Calculated properties

According to r2SCAN+rVV10, MgCp2 adsorbed on a free monolayer of MoS2, with one top S in 16 missing (not dissociated, surface concentration 0.72E14 cm-2) has a d_min(H_ads···Mo_surf), nonbonded of 3.34 angstrom and a largest-magnitude change in Mg-C bond length on adsorption (signed) of 0.012 angstrom.